Calculated properties

| Compound | Space group | Method | Calculated electronic band gap [eV] |
|---|---|---|---|
| AlSiCN | Pmc21 | r2SCAN+rVV10 | 3.17 |
| ordered Mg0.75Zn0.25S | Pmn21 | HSE | 4.29 |
| K2P3 | Fmmm | HSE | 1.27 |
| Bi4Ba7O | C2/m | DD-r2SCANH with spin-orbit coupling | 1.43 |